Calculated properties

1. unimolecular decomposition of TeO₂(g) to TeO(g) and O(g): r2SCAN-D4//ωB97X-D3(BJ) (remark: not checked against measurements) bond dissociation energy at 0 K 3.76 eV
2. gas-phase dissociation SiF2(OEt) → SiF(OEt) + F: PBE0-D3(BJ)//ωB97X-D3(BJ) (remark: not checked against measurements) bond dissociation energy at 0 K 4.51 eV
3. gas-phase dissociation CNMe → CH2NC + H, parent molecule: methyl isocyanide: r2SCAN-D4//ωB97X-D3(BJ) (remark: not checked against measurements) bond dissociation energy at 0 K 3.75 eV
4. unimolecular decomposition of HfCl₃(O₂CH)(g) to HfCl₂(O₂CH)(g) and Cl(g): B2GP-PLYP-D3(BJ)//ωB97X-D3(BJ) (remark: not checked against measurements) bond dissociation energy at 0 K 5.24 eV
5. the gas-phase dissociation Ir(CO)(CNMe) → Ir(CNMe) + CO, CNMe: methyl isocyanide: ωB97M-V//ωB97X-D3(BJ) (remark: not checked against measurements) bond dissociation energy at 0 K 2.23 eV
6. fragmentation of ZrH into zirconium and hydrogen atoms in the vapor phase: ωB97M-V//ωB97X-D3(BJ) (remark: not checked against measurements; a ground state's spin is unsure; an atom's spin-orbit lowering may be too small) bond dissociation energy at 0 K 2.50 eV
7. the gas-phase dissociation GeMe3(CH2Ph) → GeMe2(CH2Ph) + CH3: PBE0-D3(BJ)//ωB97X-D3(BJ) (remark: not checked against measurements) bond dissociation energy at 0 K 3.31 eV
8. the gas-phase dissociation COBr → CO + Br: PBE0-D3(BJ)//ωB97X-D3(BJ) (remark: not checked against measurements) bond dissociation energy at 0 K 0.22 eV
9. the gas-phase dissociation GaMe2(GeH3) → GaMe2 + GeH3: r2SCAN-D4//ωB97X-D3(BJ) (remark: not checked against measurements) bond dissociation energy at 0 K 2.77 eV
10. gas-phase dissociation GaMeF2 → GaF2 + CH3: ωB97M-V//ωB97X-D3(BJ) (remark: not checked against measurements) bond dissociation energy at 0 K 3.32 eV
11. unimolecular decomposition of IrOF₃(g) to IrF₃(g) and O(g): PBE0-D3(BJ)//ωB97X-D3(BJ) (remark: not checked against measurements) bond dissociation energy at 0 K 3.86 eV
12. unimolecular decomposition of N₂O(g) to N₂(g) and O(g), parent molecule: nitrous oxide: ωB97M-V//ωB97X-D3(BJ) (remark: not checked against measurements) bond dissociation energy at 0 K 1.63 eV
13. the gas-phase dissociation SnMe(OH)2 → SnMe(OH) + OH: ωB97M-V//ωB97X-D3(BJ) (remark: not checked against measurements) bond dissociation energy at 0 K 2.41 eV
14. the gas-phase dissociation SbO(OH)2 → SbO(OH) + OH: PBE0-D3(BJ)//ωB97X-D3(BJ) (remark: not checked against measurements) bond dissociation energy at 0 K 1.92 eV
15. gas-phase dissociation Si(tBu)Cl2 → SiCl2 + tBu: B2GP-PLYP-D3(BJ)//ωB97X-D3(BJ) (remark: not checked against measurements) bond dissociation energy at 0 K 1.74 eV
16. gas-phase dissociation SH(OMe) → SH + OCH3: CCSD(T)//ωB97X-D3(BJ) (remark: not checked against measurements) bond dissociation energy at 0 K 2.53 eV
17. gas-phase dissociation MePO3H2 → CH3P(O)OH + OH, parent molecule: methylphosphonic acid: r2SCAN-D4//ωB97X-D3(BJ) (remark: not checked against measurements) bond dissociation energy at 0 K 4.85 eV
18. gas-phase dissociation GaMe(NEt2) → Ga(NEt2) + CH3: ωB97M-V//ωB97X-D3(BJ) (remark: not checked against measurements) bond dissociation energy at 0 K 1.05 eV
19. the gas-phase dissociation BMe2(OMe) → BMe(OMe) + CH3: PBE0-D3(BJ)//ωB97X-D3(BJ) (remark: not checked against measurements) bond dissociation energy at 0 K 4.24 eV
20. reaction Co(CO)₂(NO)(PH₃)(g) → Co(CO)₂(NO)(g) + PH₃(g): B2GP-PLYP-D3(BJ)//ωB97X-D3(BJ) (remark: not checked against measurements) bond dissociation energy at 0 K 1.47 eV
21. the gas-phase dissociation OsS → Os + S: B2GP-PLYP-D3(BJ)//ωB97X-D3(BJ) (remark: not checked against measurements; includes a large, rough spin-orbit shift) bond dissociation energy at 0 K 4.11 eV
22. the gas-phase dissociation MoHCl3 → MoCl3 + H: ωB97M-V//ωB97X-D3(BJ) (remark: not checked against measurements) bond dissociation energy at 0 K 2.36 eV
23. the gas-phase dissociation MoBr2 → MoBr + Br: PBE0-D3(BJ)//ωB97X-D3(BJ) (remark: not checked against measurements) bond dissociation energy at 0 K 3.29 eV
24. the gas-phase dissociation SnCl4(NH3) → SnCl3(NH3) + Cl: PBE0-D3(BJ)//ωB97X-D3(BJ) (remark: not checked against measurements) bond dissociation energy at 0 K 3.32 eV
25. gas-phase dissociation HfCl2(OtBu) → HfCl2 + OtBu: B2GP-PLYP-D3(BJ)//ωB97X-D3(BJ) (remark: not checked against measurements; spin-contaminated) bond dissociation energy at 0 K 5.56 eV
26. the gas-phase dissociation SeOF4 → SeF4 + O: PBE0-D3(BJ)//ωB97X-D3(BJ) (remark: not checked against measurements) bond dissociation energy at 0 K 1.79 eV
27. gas-phase dissociation Ti(OMe)4(OH2) → Ti(OMe)4 + H2O: ωB97M-V//ωB97X-D3(BJ) (remark: not checked against measurements) bond dissociation energy at 0 K 0.34 eV
28. separation of gas-phase W(N₂) into neutral W and N₂ fragments: B2GP-PLYP-D3(BJ)//ωB97X-D3(BJ) (remark: not checked against measurements; includes a large, rough spin-orbit shift; a ground state's spin is unsure) bond dissociation energy at 0 K 0.73 eV
29. gas-phase dissociation InMe2(NHMe) → InMe(NHMe) + CH3: PBE0-D3(BJ)//ωB97X-D3(BJ) (remark: not checked against measurements) bond dissociation energy at 0 K 2.62 eV
30. unimolecular decomposition of TeHF(g) to TeH(g) and F(g): ωB97M-V//ωB97X-D3(BJ) (remark: not checked against measurements) bond dissociation energy at 0 K 3.35 eV
31. gas-phase dissociation InMe2(vinyl) → InMe(vinyl) + CH3: r2SCAN-D4//ωB97X-D3(BJ) (remark: not checked against measurements) bond dissociation energy at 0 K 2.43 eV
32. gas-phase dissociation InMe2(SMe) → InMe(SMe) + CH3: B2GP-PLYP-D3(BJ)//ωB97X-D3(BJ) (remark: not checked against measurements) bond dissociation energy at 0 K 2.58 eV